DFT results

We ran r2SCAN meta-GGA on an As<sub>O</sub> center in zinc oxide (ZnO) (charge state -1) (remark: such values missed their lab check, which had only other elements) and found that its Zn 2p core-electron binding energy shift ΔCEBE referenced to defect-free bulk (initial-state model, mean of 4 atoms at a distance of 2.3 Å from the defect centre) is -0.03 eV and its Zn 2p E<sub>B</sub>(defective) − E<sub>B</sub>(pristine) in the initial-state picture for an atom 3.1 Å from the defect centre is -0.33 eV.
We ran r2SCAN meta-GGA on the (V<sub>In</sub> + Al<sub>Ga</sub>) complex in IGZO (InGaZnO<sub>4</sub>) in P2/m (Ga and Zn arranged in rows, -3 charge state, 6-fold oxygen-coordinated In site, bond lengths 2.15 to 2.21 Å) (remark: such values missed their lab check, which had only other elements) and found that its Zn 2p E<sub>B</sub>(defective) − E<sub>B</sub>(pristine) in the initial-state picture for an atom 4.8 Å from the defect centre is -0.67 eV.